Simulation summary

We ran LAK + Boltzmann transport on Al-terminated θ-CuAl2(110) under a thin melt-quenched Al2O3 layer (layer of 49 atoms per nm², mean of 2 samples, cut with its top layer 1.35 Å above the next (Al) layer, termination variant 1, 163 Å² surface cell) (remark: the same calculation in r2SCAN missed its lab check on pure metals; a learned potential made the layer) and found that its diffuseness 1 - p of electron scattering (share of drift momentum lost, 0 if specular) is 0.772, its added resistivity times thickness per surface of a thick film (averaged over current directions) is 10.38 μΩ cm nm, its added resistivity times thickness per surface of a thick film (current along [001]) is 9.45 μΩ cm nm and its added resistivity times thickness per surface of a thick film (current along [1-10]) is 11.31 μΩ cm nm.